Pd8ZnIn2 [C2/m] / PBEsol / calculated band gap: 0.00 eV
(110) ScTiCo₂ surface [P4/mmm], 4.2 Å film / PBEsol / magnetic moment: 0.00 μB/atom